With DFT (r2SCAN), we obtain for rhombohedral (R3m) InGaZnO₄ in which 6.25% of the Ga is replaced by Pb ([Pb] = 7.7×10²⁰ cm⁻³) (crystal with Ga and Zn in separate layers, periodic array of neutral dopants, at the undoped r2SCAN lattice, site symmetry 3m) (remark: not checked against measurements) an average Pb nearest-neighbor distance of 2.186 Å, a shortest bond length around Pb of 2.173 Å, a longest bond distance from Pb to its first coordination shell of 2.223 Å, a displacement of the Pb atom from its ideal lattice site of 0.06 Å, a M_tot per dopant of 0.93 μB and an avg. NN bond length of the replaced host atom (undoped) of 1.932 Å.